CuSbS (Pmn21) by r2SCAN → CIELAB lightness L* 76, a* -1, CIELAB b* (+ yellow, − blue) 3, chroma C* 3
CdKAs (P4/nmm) by r2SCAN+rVV10 → hydrostatic pressure coefficient of the energy gap 77.5 meV/GPa, calculated dE_g/d ln V -2.51 eV, calculated hydrostatic deformation potential of the lowest direct gap (dE/d ln V) -2.71 eV, B 32.3 GPa
Co2La3Ge2 (Immm) by r2SCAN → nearest-neighbour Co–Co distance 2.25 Å, shortest Co–Ge distance 2.47 Å, shortest La–Co distance 2.97 Å, shortest La–Ge distance 3.19 Å
La3Pd3Cu (C2/m) by r2SCAN → La 5d PDOS at EF (states/eV/La atom) 1.10, La 4f PDOS at EF (states/eV/La atom) 0.092, Pd 4d PDOS at EF (states/eV/Pd atom) 0.13, Cu 3d PDOS at EF (states/eV/Cu atom) 0.087
CaLaO4B (Pnma) by r2SCAN → elastic modulus c44 23.8 GPa, elastic modulus c55 55.7 GPa, elastic modulus c66 33.4 GPa
Mo2VB2 (P4/mbm) by r2SCAN → reflectance at a wavelength of 450 nm 50 %, reflectance at a wavelength of 550 nm 57 %, reflectance at a wavelength of 633 nm 58 %, reflectance at a wavelength of 650 nm 58 %
C13H15NO6 (P-1) by r2SCAN+rVV10 → N 2p orbital occupancy per atom 3.9, centroid of the occupied N 2p PDOS (E_VBM = 0) -7.14 eV
ZnLa2BaS5 (I4/mcm) by r2SCAN → Ba 5p orbital occupancy per atom 6.0, centroid of the occupied Ba 5p PDOS (E_VBM = 0) -12.39 eV, La 5d orbital occupancy per atom 1.8, La 4f orbital occupancy per atom 0.2, centroid of the occupied La 4f PDOS (E_VBM = 0) -1.46 eV, Zn 3d orbital occupancy per atom 10